Simulation summary

a mean-field microkinetic model on RPBE//rev-vdW-DF2 (worse than guessing on published processes) gives thermally activated ALD of rhodium on Rh(211) with [RhCp(η4-butadiene)] in the first half-cycle and N₂H₄ in the second (doses: 10 Pa for 2 s then 100 Pa for 10 s, with 5 s purges) (remark: this model missed its lab check; every site acts as a step edge in the model; the precursor already loosens a ligand as it lands; the model has no sink for the precursor's carbon, so any that stays limits growth; self-limited growth) a net growth per cycle (GPC) of Rh at 300 °C of 2.4 atoms/nm² and a net growth per cycle (GPC) of Rh at 400 °C of 2.0 atoms/nm².